Within DFT (r2SCAN), an O vacancy holding one H (charge 0; as H on metal; the missing O was bonded to 2 In, 1 Ga and 1 Zn; nearest metals Zn at 1.7 Å, Ga at 1.9 Å, In at 2.3 Å, In at 2.6 Å and In at 3.9 Å) in amorphous InGaZnO4 of low density (5.24 g/cm³) (remark: not checked against measurements; a learned potential made the glass; this form is never the stable one in HSE06) is found to have an rms EPR linewidth ΔB_rms (whole pattern, In, Ga and H hyperfine structure) of 81.0 mT, a standard deviation of the complete electron paramagnetic resonance line shape from hyperfine coupling to all indium, gallium and hydrogen nuclei but the single largest contributor of 50.0 mT and a participation ratio (PR) of the spin density as a fraction of a roughly 170-atom cell of 0.045.